formula  symmetry  theory  net spin moment [μ_B/atom]
Sn2ZnNi9  P4/mmm, #123  r2SCAN meta-GGA  0.2